Computed values

compound; symmetry; system; method; remark; near-Fermi-level density of states (DOS, window half-width ≈ 0.2 eV) [states/eV per atom]
Zn₅Ga; P6̄m2, No. 187; under uniaxial strain of -4.5% in the [11̄00] direction; PBEsol+D3(BJ); doubtful: the k-mesh, or the interpolation on it, may be too coarse; 0.248